Computed values

ordered Ge<sub>0.625</sub>Si<sub>0.375</sub> in No. 25, -0.75% uniaxial strain along [100] by PBEsol → strain energy 0.537 meV/atom, σ<sub>uniaxial</sub> (tensile > 0) -1.048 GPa
Al<sub>2</sub>GaSb<sub>3</sub> in No. 156 by r2SCAN → elastic stiffness constant C<sub>33</sub> 111.6 GPa, elastic stiffness constant C<sub>44</sub> 29.24 GPa, ν<sub>H</sub> 0.251, calculated Vickers hardness (empirical relation) 4.957 GPa, polycrystalline P-wave velocity 4.626 km s⁻¹, transverse sound velocity v<sub>t</sub> of the polycrystalline aggregate 2.668 km s⁻¹
TaAs in I41md by r2SCAN → elastic stiffness constant C<sub>44</sub> 97.11 GPa, ν<sub>H</sub> 0.270, polycrystalline P-wave velocity 5.153 km s⁻¹, transverse sound velocity v<sub>t</sub> of the polycrystalline aggregate 2.893 km s⁻¹, elastic Debye temperature θ<sub>D</sub> 369.9 K
ClTl in No. 225 by PBE → ν<sub>H</sub> 0.330, polycrystalline P-wave velocity 2.202 km s⁻¹, transverse sound velocity v<sub>t</sub> of the polycrystalline aggregate 1.109 km s⁻¹, elastic Debye temperature θ<sub>D</sub> 113.6 K; vs experiment: ClTl (CsCl type, Pm-3m): Poisson's ratio = 0.324 (298 K, Hill average from single-crystal constants, ultrasonic pulse), longitudinal speed of sound = 2.276 km/s (300 K, Hill average from single-crystal constants, ultrasonic pulse), transverse speed of sound = 1.159 km/s (298 K, Hill average from single-crystal constants, ultrasonic pulse); ClTl (Pm-3m): Debye temperature = 125 K
Sr2HfTiO6 in Amm2, -3% uniaxial strain along [010] by PBEsol → electron band mass 2.07 m_e
MgSn2CdS4 in Cmmm by PW91 → density of states within about 0.2 eV of the Fermi energy 0.142 states/eV per atom
MnOsPtGa in R3m, +4.5% uniaxial strain along [0001] by PET-OMat-S (machine-learned potential) → strain energy 21.03 meV/atom, σ<sub>uniaxial</sub> (tensile > 0) 9.764 GPa
AgF<sub>4</sub>Sc in No. 166 by SevenNet-l3i5 (machine-learned potential) → Voigt–Reuss–Hill shear modulus 14.46 GPa, Young's modulus (Voigt–Reuss–Hill average) 40.65 GPa, elastic stiffness constant C<sub>11</sub> 107.5 GPa, elastic stiffness constant C<sub>12</sub> 72.63 GPa, elastic stiffness constant C<sub>13</sub> 50.37 GPa, elastic stiffness constant C<sub>33</sub> 92.17 GPa